First-principles data

HSE06-D3(BJ)//r²SCAN+rVV10 run on methylated a-SiO2 slab modeling SiOCH, bearing 2.8 Si-CH3 groups and 1.4 OH groups per nm², pentakis(dimethylamido)tantalum adsorbed on a full inhibitor layer of bis(dimethylamino)dimethylsilane (bound by SiMe2(NMe2)2 + H* → SiC4H12N* + C2H7N; 0.7 per nm²), 1.45 nm² cell (remark: not checked against measurements; one patch of a glass that a learned potential made; the slab may have a lower form) finished: ΔE_ads for the molecularly adsorbed state (negative = stable) = -0.84 eV